ordered Mg0.5Zn0.5Ga2 in P-1, #2 was studied in r2SCAN, where its formation energy from the elements equals 0.00 eV/atom.